{"formula": "alpha-cristobalite silica", "xc": "r2SCAN+D3(BJ)", "remark": "doubtful: it includes the strain energy of another functional's geometry", "ΔE (vs. P6222 phase) [meV/atom]": 4.59}